First-principles data

At the r2SCAN meta-GGA level, C4 Mo1 Ta3 (Pm-3m) shows a density of states within about 0.4 eV of the Fermi level of 0.400 states/eV per atom.

According to DFT (PBEsol), W2C (P-31m) has an energy of formation of -0.08 eV per atom. In the lab, W2C (hexagonal) shows a formation enthalpy of -26.4 kJ/mol (298 K).

At the r²SCAN+rVV10 level, the neutral Te self-interstitial in S1 Sb6 Se3 Te5 (P1) (30 atoms per supercell, pure elements as reference) (remark: doubtful: it includes the strain energy of another functional's geometry) shows a defect formation energy of 1.56 eV.

According to r²SCAN+D3(BJ), the (110) surface of Sc2Zr2Ag (I4/mmm) (4.5 Å film) has a work function of 3.50 eV.

According to rVV10, a sheet of ErSeI (Pmmn) (2 layers) (remark: not the ground state) has a largest spin moment on one atom of 2.781 μB.

At the revPBE0 level, ScSbO4 (P21/c) shows a theoretical widest gap near the Fermi level of 5.002 eV and a theoretical gap between filled and empty levels of 5.002 eV.

According to DFT (PBEsol), a (001)-oriented surface of Sn1 V1 (I4/mmm) (22.3 Å thick film) has a surface energy of 0.70 J/m².

At the HSE12s level, a (101)-oriented surface of Mn1 P1 Rb1 (P4/nmm) (14.5 Å thick film) shows a density of states within about 0.2 eV of the Fermi level of 0.340 states/eV per atom and a largest spin moment on one atom of 4.156 μB.